When MgZn$_{5}$O$_{6}$ (space group Cm) is calculated with SevenNet-l3i5 (machine-learned potential), the lowest zone-centre optic mode frequency (negative when imaginary) is 92.31 1/cm.
When a two-dimensional crystal of CaI$_{2}$ is calculated with MACE-MPA-0 (machine-learned potential), the lowest zone-centre optic mode frequency (negative when imaginary) is 63.10 1/cm.
We ran GFN1-xTB (tight binding) on ordered GaP$_{0.75}$As$_{0.25}$ (space group P-4m2) (biaxial ε$_{∥}$ = -0.8%, (001) plane) and found that its lowest zone-centre optic mode frequency (negative when imaginary) is 65.14 1/cm.
When MoSn$_{2}$ (space group P6$_{2}$22) is calculated with PBEsol, the lowest zone-centre optic mode frequency (negative when imaginary) is 85.00 1/cm.
When Mg$_{3}$S$_{2}$Se (space group P-6m2) is calculated with PBEsol, the lowest zone-centre optic mode frequency (negative when imaginary) is 59.69 1/cm, the orientationally averaged electronic relative permittivity ε$_{r}$,∞ is 6.047, the static refractive index n(0) averaged over directions is 2.459 and the double refraction (n$_{e}$ − n$_{o}$) is 0.086.
When ordered SnS$_{0.75}$Se$_{1.25}$ (space group Cm) is calculated with SevenNet-l3i5+D3(BJ) (machine-learned potential), the lowest zone-centre optic mode frequency (negative when imaginary) is 25.27 1/cm.
When ordered CdS$_{0.25}$Se$_{0.5}$Te$_{0.25}$ (space group Pm) is calculated with PET-MAD-S 1.6 (machine-learned potential), the lowest zone-centre optic mode frequency (negative when imaginary) is 25.72 1/cm.
We ran PET-OMat-S (machine-learned potential) on PtCo$_{3}$GeSi$_{3}$ (space group R3) and found that its lowest zone-centre optic mode frequency (negative when imaginary) is 90.92 1/cm.
When SbTaBr$_{8}$ (space group P2/m) is calculated with SevenNet-0+D3(BJ) (machine-learned potential), the lowest zone-centre optic mode frequency (negative when imaginary) is -25.45 1/cm.
We ran r2SCAN+rVV10+SOC on S (space group P3121) (at 1.5 GPa) and found that its lowest zone-centre optic mode frequency (negative when imaginary) is 154.1 1/cm.
We ran PET-MAD-S 1.6 (machine-learned potential) on V$_{2}$NbTa$_{2}$C$_{5}$ (space group Cm) and found that its lowest zone-centre optic mode frequency (negative when imaginary) is 71.89 1/cm.
We ran PBEsol on θ-Al$_{2}$O$_{3}$ (space group C2/m) (biaxial ε$_{∥}$ = +1%, (001) plane) and found that its lowest zone-centre optic mode frequency (negative when imaginary) is 186.4 1/cm.